Simulation summary

When WF5 adsorbed on Si-terminated tetragonal WSi2(112) is calculated with detailed balance with unit sticking on optB88-vdW//rev-vdW-DF2 (remark: the same calculation in rev-vdW-DF2 missed its lab check on binding energies; some starts fell apart, so it may be short-lived), the log10 of the desorption rate constant in s⁻¹ at 200 °C is -7.2, the log10 of the desorption rate constant in s⁻¹ at 300 °C is -2.7 and the log10 of the desorption rate constant in s⁻¹ at 400 °C is 0.4.

When an unsupported 2-cation-layer ZrO2 (111) slab cleaved from the centrosymmetric orthorhombic Pbcn phase (Miller indices referred to a 5.0 × 5.6 × 5.2 Å cell, clean surface) is calculated with LDA on r2SCAN+rVV10 geometries (remark: not checked against measurements; the Pbcn crystal isn't quite a minimum; it may have no barrier to the lower form; only metastable), the surface energy per unit area (mean of both faces) is 1.4 J/m^2, the energy with respect to the bulk monoclinic (P21/c) phase is 1265.0 meV per cation and the magnitude of the vacuum-level offset between the two faces is 0.00 eV.

We ran ωB97X-D3(BJ) on gaseous AlCl2(NHMe)⁺ (doublet, cation of: dichloro(methylamido)aluminium) and found that its Al–Cl distance (center to ligand) is 2.032 angstrom, its interatomic distance d(Al-N) is 1.924 angstrom, its bond angle ∠(Cl–Al–Cl) is 138 degrees and its θ_Cl-Al-N is 111 degrees.

We ran r2SCAN+rVV10 on antimony-doped HfO2 in the polar Pca2_1 phase, Sb on 18.8% of cation sites with compensating V_O on 4.69% of O sites (zero external stress, one special quasi-random Hf26Sb6O61 cell, domain-wall-free switching with interchange of the spacer and polar layers) (remark: not checked against measurements; another path to the same state is lower) and found that its ferroelectric switching barrier is 60.6 meV per formula unit.

We ran LAK on r2SCAN geometries on a Zn atom (bonded to 4 O; 3.97 Å from the defect) at an O vacancy (charge 0; the missing O was bonded to 2 In and 1 Ga; nearest metals In at 1.7 Å, In at 1.8 Å, Ga at 2.2 Å, Ga at 2.9 Å and In at 3.4 Å) in amorphous InGaZnO4 of low density (5.24 g/cm³) (remark: such values missed their lab check; a learned potential made the glass) and found that its ⁶⁷Zn quadrupole coupling constant (C_Q) is 31.5 MHz.

We ran ωB97M-V/C-PCM//B3LYP-D4 with no outer waters on the aqueous equilibrium [Ga(H2O)6]³⁺ + C4H5NO4²⁻ ⇌ [Ga(C4H5NO4)(H2O)3]⁺ + 3 H2O (ligand, in any protonation state: L-aspartate) (remark: the same calculation in ωB97M-V/SMD missed its lab check) and found that its log10 of the association constant at 25 °C is 48.3.

When Si–N bond cleavage in Si(CH3)(NH2)2-NHSiH3 (a cluster model of SiCN) by F⁻ in aqueous solution (plus 3 explicit H2O, etchant conc. 1 M, proceeding associatively) is calculated with ωB97M-V/C-PCM//B3LYP-D4 (remark: this method missed its lab check; ωB97M-V's Si-N barriers are far below those from measured etch rates), the effective activation Gibbs energy at 25 °C (maximum rise above the lowest preceding minimum, reactants included) is 96.0 kJ mol⁻¹ and the log10 of the Eyring rate constant per bond (s⁻¹) at 25 °C and 1 M etchant is -4.0.

When an isolated system of one neutral bromine atom and one neutral platinum atom (energies in the center-of-mass system, collision at zero impact parameter, lowest state found) is calculated with scalar-relativistic ωB97M-V (remark: not checked against measurements), the closest-approach distance at 300 eV is 0.936 angstrom, the closest-approach distance at 1000 eV is 0.693 angstrom and the closest-approach distance at 3000 eV is 0.511 angstrom.

We ran PW6B95-D3(BJ)//ωB97X-D3(BJ) on the gas-phase reaction MoOCl4 + SiF(OSiH3)3 → Mo(OSi(OSiH3)3)Cl4F (second reactant: a molecular model of a fluoride; surface modeled: silica) (remark: not checked against measurements) and found that its enthalpy change from reactants to products at 298 K is 41.4 kJ mol⁻¹.

We ran rev-vdW-DF2 on the band of the bend of SiH bonded to three Si (4 modes per cell) at the reacting site before the step Si-H* + HfI4 → Si-HfI3* + HI on H–Si(100)(2×1) with one Si–H bond per dimer atom (in-plane cell area of 1.2 nm²) (remark: not checked against measurements) and found that its infrared intensity I⊥ (per cell, field perpendicular to the surface plane) is 0.4 km/mol.

When perovskite-phase SrTiO3 with 2 yttrium substituted for strontium and 1 strontium vacancy for every 8 formula units (lowest arrangement found, stress-free, space group Pmm2, pseudocubic axes a ≤ b ≤ c) is calculated with r2SCAN+rVV10 (remark: not checked against measurements; omits the quantum motion that keeps real SrTiO3 non-polar; includes local shifts around the defects), the site-averaged Ti polar displacement δa is 0.000 angstrom, the mean Ti polar displacement along the b axis is 0.000 angstrom and the avg. Ti polar shift ∥ c is 0.197 angstrom.

When a surface Ni atom (bonded to 9 Ni; level with the surface's top heavy atom; one of 16 alike) of pristine Ni(111) is calculated with PBEsol ΔSCF on r2SCAN+rVV10 geometries (remark: about the mean of a spin-split line), the EB(Ni 2p3/2) − EB(substrate Ni 2p3/2) is -0.36 eV.